Computed values

rev-vdW-DF2 gives the reaction Co(acac)3* → Co(CH3C(O)CHC(CH2)O)(acac)2* + H* on Si-terminated CoSi2(111) precovered with 4.0 I per nm² (1.49 nm² cell, acac: acetylacetonate) (remark: this method missed its lab check on clean surfaces' barriers; it binds differently on the clean surface) a change in apparent activation energy relative to the clean surface, both measured from the gas phase of 0.59 eV.
RPBE//rev-vdW-DF2 gives the reaction Ti(CH3)Cl3* + H* → Ti(CH3)Cl2* + HCl* on Si-terminated C54-TiSi2(111) precovered with 17.6 H per nm² (1.36 nm² cell) (remark: the layer has a lower arrangement that the search missed; the barrier may be far too high, as the path may not begin at the reactant's lowest pose; the surface itself rearranges; the layer rearranges into a higher form than its reference, and a lower one may exist; the search may have missed a lower arrangement of the layer; may include a further rebuilding of the surface) a change in apparent activation energy relative to the clean surface, both measured from the gas phase of 2.45 eV.